Task: estimate the HSE06 result for ScNaRb2Cl6 (Fm-3m).
Answer: onset of the high-absorption region (α ≥ 10/μm) 5.887 eV, reflectance (589 nm) 6.395 %, index of refraction n for 589 nm light 1.677, extinction coefficient k at 589 nm 0.000, index of refraction n for 193 nm light 1.781 and extinction coefficient k at 193 nm 0.723

Task: estimate the r²SCAN result for Mg2CaNSb (P4/mmm).
Answer: onset of the high-absorption region (α ≥ 10/μm) 1.500 eV, reflectance (589 nm) 31.99 %, index of refraction n for 589 nm light 3.455, extinction coefficient k at 589 nm 0.686, index of refraction n for 193 nm light 1.417 and extinction coefficient k at 193 nm 1.846

Task: estimate the GW (G₀W₀@HSE06) result for La2Sr3O5Te (P4/mmm).
Answer: onset of the high-absorption region (α ≥ 10/μm) 4.383 eV, reflectance (589 nm) 12.85 %, index of refraction n for 589 nm light 2.118, extinction coefficient k at 589 nm 0.000, index of refraction n for 193 nm light 2.677 and extinction coefficient k at 193 nm 1.219

Task: estimate the PBEsol result for InRbF2Cl2 (P4/mmm) (in the CsInF2Cl2 lattice).
Answer: onset of the high-absorption region (α ≥ 10/μm) 4.677 eV, reflectance (589 nm) 6.912 %, index of refraction n for 589 nm light 1.713, extinction coefficient k at 589 nm 0.000, index of refraction n for 193 nm light 1.756 and extinction coefficient k at 193 nm 0.256

Q: What does LDA give for tin diselenide (SnSe2) (R-3m)?
A: The onset of the high-absorption region (α ≥ 10/μm) is 2.004 eV, the reflectance (589 nm) is 35.78 %, the index of refraction n for 589 nm light is 3.891, the index of refraction n for 193 nm light is 1.070 and the extinction coefficient k at 193 nm is 2.386.
Experimentally, SnSe2 (P-3m1) has a refractive index of 3.26 (in the basal plane).

Task: estimate the PBEsol result for α-sodium aluminate.
Answer: onset of the high-absorption region (α ≥ 10/μm) 5.539 eV, reflectance (589 nm) 7.607 %, index of refraction n for 589 nm light 1.762, extinction coefficient k at 589 nm 0.000, index of refraction n for 193 nm light 1.993 and extinction coefficient k at 193 nm 0.252
In experiments on NaAlO2 (Pna21), the refractive index is 1.566 (at 589 nm).

Q: What does r²SCAN give for strontium aluminum niobate (Sr2AlNbO6) (Fm-3m)?
A: The onset of the high-absorption region (α ≥ 10/μm) is 4.218 eV, the reflectance (589 nm) is 14.07 %, the index of refraction n for 589 nm light is 2.201, the extinction coefficient k at 589 nm is 0.000, the index of refraction n for 193 nm light is 1.522 and the extinction coefficient k at 193 nm is 0.516.

Q: What does AM05 give for potassium bismuth sulfide (KBiS2) (P-3m1)?
A: The onset of the high-absorption region (α ≥ 10/μm) is 2.239 eV, the reflectance (589 nm) is 34.37 %, the index of refraction n for 589 nm light is 3.818, the extinction coefficient k at 589 nm is 0.236, the index of refraction n for 193 nm light is 0.926 and the extinction coefficient k at 193 nm is 1.058.